* gaseous W(C6H6)⁻, doublet, anion of: (benzene)tungsten: ωB97X-D3(BJ) (remark: a ground state's spin is unsure) W–C interatomic distance (central atom to ligand) 2.193 Å
* polar orthorhombic (Pca21) ZrO2 with Ba on 3.12% of the cation sites and compensating vacancies on 1.56% of the O sites, (001) film at +2% biaxial strain, one quasi-random Zr31BaO63 cell, single domain, axis 1 the long one and 3 along the polarization as counted from fluorite: PBEsol (remark: not checked against measurements) e33 -2.11 C/m2, e31 -2.91 C/m2, e32 -2.32 C/m2, e15 -0.60 C/m2, e24 0.50 C/m2
* a-Al2O3 (7.2 OH/nm²), surface Al atom (bonded to 4 O, and to N of the adsorbate; 1.7 Å below the adsorbate-free surface's top heavy atom) beside intact adsorbed Al(NMe2)3, coverage 0.90 per nm²: r2SCAN+rVV10 (remark: one small patch, and a learned potential made the glass; the surface is metastable, as it has a lower form; at best metastable, as a reacted form is lower; a bond of the surface opens) shortest Al–O bond 1.79 Å, distance from Al to its farthest bonded O neighbor 2.00 Å, Al–N bond length to the adsorbate 2.01 Å
* a free-standing (001) film of 2 cation layers cut from α-PbO2-type (Pbcn) GeO2, indexed on a 4.3 × 5.3 × 4.8 Å cell, bare: r2SCAN+rVV10 (remark: not checked against measurements; the film left that phase as it relaxed, and what it became depends on the search) ECoN in cation layer 1 from the surface (mean of both sides) 4.0
* amorphous InGaZnO4 (cooled at 270 K/ps), O atom (bonded to 1 In and 2 Ga at 1.83 to 2.07 Å), defect-free, quenched sample 5: HSE06 on r2SCAN geometries (remark: such values missed their lab check; a learned potential made the glass) ¹⁷O C_Q 4.73 MHz
* thermal ALD of Mo on Mo(110) from Mo(C6H6)2, then O2, then CH3OH, doses: 10 Pa for 2 s then 100 Pa for 10 s then 100 Pa for 10 s, with 5 s purges: a mean-field microkinetic model on optB88-vdW//rev-vdW-DF2 (worse than guessing on published processes) (remark: this model missed its lab check; the model has no sink for the precursor's carbon, so any that stays limits growth; saturation is unsure, as dense layers rebuild the surface; unlimited, CVD-like growth from an endless supply of gas, with solid MoC favoured) net Mo GPC at 100 °C 320 atoms/nm²
* SnEt4 adsorbed on bare Cu(111), coverage 0.67 per nm², intact: r2SCAN+rVV10 d_min(H_ads-Cu_surf) 2.31 Å, largest-magnitude change in C-H bond length on adsorption (signed) 0.010 Å
* amorphous SiO2 with a surface OH density of 4.1 nm⁻², band of the bend of OH bonded to Si (mixed with the Si-O stretch of OH bonded to Si; motion of the slab's own bonds; the 4th highest in wavenumber of 4 such; one mode per cell) at the reacting site before the step O-H* + SiMe2(NMe2)2 → O-SiMe(NMe2)2* + CH4, 1.5 nm² cell: r2SCAN+rVV10 (remark: one small patch, and a learned potential made the glass; less sure, as it couples to atoms that were held) participation of the named motion in the band 61 %
* gaseous RuCl3⁻, quintet, anion of: ruthenium trichloride: ωB97X-D3(BJ) Ru–Cl interatomic distance (central atom to ligand) 2.343 Å, Cl–Ru–Cl interatomic angle 120 deg
* gaseous RhH(PF3)4, name: hydridotetrakis(trifluorophosphine)rhodium: r2SCAN-D4//ωB97X-D3(BJ) (remark: not checked against measurements) IP_vert 9.22 eV, adiabatic ionisation energy 8.15 eV, electron affinity (adiabatic) 1.20 eV, vertical detachment energy of the anion 2.59 eV
* gas-phase dissociative ionization e⁻ + 1,4-C6H4(NH2)2 → C6H6N⁺ (SMILES Nc1cc[c]cc1) + NH2 + 2 e⁻, parent molecule: 1,4-diaminobenzene: r2SCAN-D4//ωB97X-D3(BJ) thermochemical onset at 0 K 11.59 eV
* a-In–Ga–Zn–O with cation ratio In:Ga:Zn = 1:3:2, Zn atom (bonded to 4 O at 1.98 to 2.07 Å), defect-free, quenched sample 3: r2SCAN with semicore states (remark: such values missed their lab check; a learned potential made the glass) ⁶⁷Zn quadrupole coupling constant (C_Q) 14.0 MHz
* exchange reaction SiCl4(g) + Al(CH3)3(g) → SiCl3CH3(g) + Al(CH3)2Cl(g): ωB97X-D3(BJ) distance between the newly bonded Si and C atoms in the first product 1.84 Å, Mayer bond order between the newly bonded Si and C atoms in the first product 1.18, q_Si (Hirshfeld, product 1) 0.36 e, newly formed Al–Cl bond distance in product 2 2.11 Å, Al–Cl Mayer bond order in the second product (new bond) 1.14, charge on the aluminum centre in the second product by Hirshfeld partitioning 0.58 e
* monoclinic HfO2(-111) hydroxylated to 2.3 bridged and 2.3 terminal OH groups/nm², surface Hf atom (bonded to 6 O, and to N of the adsorbate; 1.8 Å below the adsorbate-free surface's top heavy atom; one of 2 alike) beside the adsorbed product of the step O-H* + HfCp(NMe2)3 → O-Hf(C5H5)(NMe2)2* + HNMe2, coverage 0.76 per nm²: r2SCAN ΔSCF on r2SCAN+rVV10 geometries (remark: its lab check passed, but had no case like this; the product may have lower forms; less sure for a transition metal in a compound) XPS chemical shift of Hf 4f7/2 from the substrate component 0.00 eV, initial-state term of ΔEB(Hf 4f7/2) relative to the substrate line 0.04 eV, final-state contribution to the Hf 4f7/2 core-level shift relative to the substrate peak -0.04 eV
* Pt2Al3 (#164), vacancy-mediated Pt self-diffusion jump, 2.98 Å jump with fractional vector 0.33, 0.67, -0.33: PBEsol + a wind-force scattering model (remark: the same calculation in r2SCAN missed its lab check; its sign is often wrong in transition metals) wind effective charge–resistivity product K for current along the hop direction (negative if the atom is pushed with the electrons) -445 micro-ohm cm
* formation of [In(C5HF6O2)(H2O)4]²⁺ and 2 H2O from [In(H2O)6]³⁺ and C5HF6O2⁻ in aqueous solution, ligand, in any protonation state: hexafluoroacetylacetonate: ωB97M-V/SMD//B3LYP-D4 with 12 explicit outer waters (remark: this method missed its lab check; the method's mean absolute error on like measurements is 1.8 log units) log10 of the association constant at 25 °C 4.3, ΔrG° at 25 °C -24.8 kJ mol⁻¹
* solid Rh2(C3H3N2)2(CO)4 (C3H3N2 has SMILES c1cn[n-]c1), molecular crystal, space group Pnma, 4 formula units per primitive cell: rev-vdW-DF2 dens. 2.282 g cm⁻³, length of the shortest crystallographic axis 6.398 Å, lattice constant along the cell axis of intermediate length 13.144 Å, longest unit-cell edge 15.642 Å
* zircon-type HfSiO4, vacancy on the Hf sublattice (V(Hf)), net spin 1 μB at charge -3 and 0 μB at charge -4: DD-r2SCAN (remark: one charge is never the lowest (negative U)) ΔQ (-3/-4) 2.70 amu^½ Å, largest atomic displacement between the -3 and -4 charge states 0.18 Å
* vacuum-separated Hf0.5Zr0.5O2 (101) slab containing 8 cation planes and constructed from the non-centrosymmetric orthorhombic structure (space group Pca2_1), polar axis c, Hf and Zr in alternate planes, with 1 × (NH2⁻ added on the positive face and H⁺ added on the negative face) per 37 Å² cell: r2SCAN+rVV10 (remark: not checked against measurements) surface stress fxx (x along the 5.04 Å cell edge, tensile > 0) 0.25 N/m, surface stress perpendicular to the 5.04 Å cell edge (tensile positive) 4.85 N/m, magnitude of the surface shear stress along the 5.04 Å cell edge 1.09 N/m
* gaseous Si(OH)3⁻, singlet, anion of: trihydroxosilicon: ωB97X-D3(BJ) minimum Si–O distance between central atom and ligand 1.722 Å, longest center-to-ligand Si–O distance 1.759 Å, smallest O–Si–O bond angle 93 deg, ∠(O–Si–O)_max 103 deg
* interstitial C at the metastable form of the coincidence interface of NiAl(110) with N-terminated wurtzite AlN(000-1), one solute atom per 0.93 nm², matched at 8:11 surface cells, rotated by 12.4°, AlN strained by 3.7% and -2.7%: r2SCAN (remark: not checked against measurements; an idealized interface, with no sites tried inside the AlN; the clean interface may be only metastable; the conductor would break within itself first; the fracture surfaces are metastable; includes a transfer of charge that parted faces wouldn't have) E_seg^FS, interstitial solute from bulk NiAl to the AlN fracture surface (negative = bound) -4.66 eV
* aqueous reaction of H3PO4 with SiF3–NH2 (a molecular model of silicon nitride) to cleave the Si–N linkage, 3 further explicit waters, etchant at 1 mol/L, associative path: ωB97M-V/SMD//B3LYP-D4 (remark: this method missed its lab check; another path, with a much lower barrier, may be taken instead; ωB97M-V's Si-N barriers are far below those from measured etch rates) maximum Gibbs energy rise from the reactants or any minimum to a later transition state at 25 °C 67.2 kJ mol⁻¹, log10 of the Eyring rate constant per bond (s⁻¹) at 25 °C and 1 M etchant 1.0
* gas-phase reaction Hf(CH3O)(MeCp)2(CH3) + SiH3NHSiH3 → Hf(N(SiH3)2)(CH3O)(MeCp)(CH3) + MeCpH, second reactant: a molecular model of an imide bridge; surface modeled: silicon nitride; MeCpH: 1-methylcyclopentadiene: ωB97M-V//ωB97X-D3(BJ) (remark: not checked against measurements) activation enthalpy ΔH‡ at 298 K for the singlet pathway from isolated reactants 112.8 kJ mol⁻¹
* bare W(110) surface, reaction iPrOH → OiPr* + H* (by O-H scission; iPrOH = isopropanol), 1.13 nm² cell: rev-vdW-DF2//r2SCAN+rVV10 (remark: r2SCAN+rVV10 missed its lab check on barriers) ETS − EIS, with the adsorbed state as initial state (IS) 0.30 eV, ΔE‡ relative to the separated reactants -0.74 eV